Q: What does r²SCAN give for monazite-type NdAsO4?
A: The Eb (indirect exciton, incl. ionic screening) is 0.1478 eV, the ground-state exciton binding energy including lattice screening is 0.1478 eV, the ground-state exciton radius with lattice screening is 5.5 Å, the relative reduction in binding energy of the lowest exciton (direct or indirect) due to ionic screening is 66 % and the phonon energy ħω below which 90% of the lattice screening arises is 111 meV.

Task: estimate the HSE06 result for Cu1 K1 O2 (Cmcm).
Answer: theoretical band gap 3.00 eV

Task: estimate the LDA result for Hf2 Hg1 N1 (Cmcm).
Answer: weighted surface energy of the Wulff shape 1.79 J/m^2, Wulff area fraction of the main facet family 27 %, flatness of the Wulff construction 1.35, elongation of the equilibrium crystal shape 1.06, sphericity of the equilibrium crystal shape 0.91 and 5 nm particle formation energy -0.996 eV/atom

Q: What does band alignment in G0W0 (on r²SCAN's bands) give for Ca1 Ga4 O7 (111) (C2/c) (remark: about 0.3 eV more on a face of like energy; a learned potential puts a cut that couldn't be used 0.21 J/m² lower)?
A: The ionization energy (G0W0) is 8.30 eV and the one-shot GW electron affinity at the most stable facet is 2.93 eV.

Task: estimate the r²SCAN+rVV10 result for AuSn3 (I-42m).
Answer: shear modulus 19 GPa and Young's modulus E 51 GPa

Q: What does r²SCAN give for a single tin impurity atom in B1 N4 Zr5 (I4/m)?
A: The E_sol(Sn) is 5.13 eV, the solution enthalpy ΔH_sol of Sn at the solid solubility limit is 6.30 eV and the Sn solute misfit volume ΔV is 2.1 Å^3.

Q: What does r²SCAN+rVV10 give for Cd1 Mg1 Te2 (P-4m2) (remark: without LO-TO splitting)?
A: The top zone-centre optical mode is 260 1/cm.

Q: What does r²SCAN give for Fe3Ni4Al (I4/mmm)?
A: The total magnetic moment per atom is 1.38 μB per atom.

Task: estimate the HSE06+D3 result for chalcopyrite CuGaTe2 (ISPIN = 1).
Answer: theoretical band gap 1.58 eV
As measured, CuGaTe2 (I-42d) has a band gap of 1.24 eV (300 K, p-type).

Task: estimate the r²SCAN result for neutral V(Mg) in Mg3 Te4 Zn1 (I-42m).
Answer: vacancy-induced change in total magnetic moment 0.00 μ_B

Q: What does r²SCANh give for Bi7Ga16TaS32 (I4) (remark: the magnetic order is undecided)?
A: The total magnetic moment per atom is 0.04 μB per atom.

Q: What does r²SCAN give for Al2 O6 Te1 (201) (P4_2/mnm)?
A: The surface formation energy is 1.69 J/m^2.

Task: estimate the the study of doping limits (r²SCAN, against HSE06's band edges) result for gamma-Li3PS4.
Answer: depth of the n-type pinning level below the bottom of the conduction band 1.251 eV and lowest Fermi level attainable by p-type doping, referenced to the VBM 0.68 eV

Q: What does r²SCAN+rVV10 give for BeAl2SiN4 (Pc)?
A: The density is 3.28 g/cm3, the E_hull (compound itself excluded from the hull) is 20 meV/atom and the cohesive energy is 5.97 eV/atom.

Task: estimate the r²SCAN result for Ag1 As2 Na2 (C2/m).
Answer: shear modulus 21 GPa and Young's modulus E 54 GPa

Q: What does HSEsol give for Pt1 Sb32 Sn16 Zn15 (P-4)?
A: The total magnetic moment per atom is 0.00 μB per atom.

Q: What does HSE06 give for Cr1 La1 O3 (Pnma)?
A: The theoretical min. direct gap is 4.44 eV, the density is 6.79 g/cm3 and the E_hull (compound itself excluded from the hull) is -108 meV/atom.
In the lab, it shows a band gap of 3.21 eV (powder) and a density of 6.7 g/cm³.

Task: estimate the r²SCAN result for B1 Co3 Ga1 Gd1 (P6/mmm).
Answer: mean atomic volume 12.8 Å^3/atom

Q: What does r²SCAN give for Au2 S1 Te1 (Cm) (elements: Au and S)?
A: The formation energy E_f of the most favorable Au–S swap defect is 1.27 eV.

Q: What does r²SCAN give for L21 Ir2MnGa (110)?
A: The electron work function is 4.92 eV.

Task: estimate the the study of adsorption in HSE06 (starting from r²SCAN+rVV10's structures) result for Hf1 O4 Si1 (100) (I4_1/amd).
Answer: CO adsorption energy (HSE06) -0.38 eV

Q: What does r²SCAN give for Cu4 Pr3 Sn4 (Immm)?
A: The formation energy per atom is -0.58 eV/atom.

Task: estimate the r²SCAN result for Ag3 Ge4 La12 S28 Tl1 (10-10) (P3).
Answer: surface formation energy 0.61 J/m^2

Task: estimate the r²SCAN with the RPA's correction result for neutral V(O) in Cu1 Li1 O1 (I4/mmm).
Answer: formation energy of a neutral O vacancy including the random phase approximation correction 4.51 eV